DFT results

| Formula | System | Theory | Mean internuclear distance r of the bonds taking part in the stretch [Å] | Axial component of the bond's Cartesian interatomic force constant [eV/Å²] | Relative contribution of the named vibration to the band [%] |
|---|---|---|---|---|---|
| low-cristobalite SiO2(101) (single-silanol coverage: 4.9 nm⁻²) | band of the Si-O stretch of OH bonded to Si (mixed with the bend of OH bonded to Si; motion of the slab's own bonds; 5 modes per cell) at the reacting site before the step O-H* + Si(nPr)Cl3 → O-Si(nPr)Cl2* + HCl, 1.6 nm² surface cell | r2SCAN+rVV10 | 1.630 | 26.4 | 51 |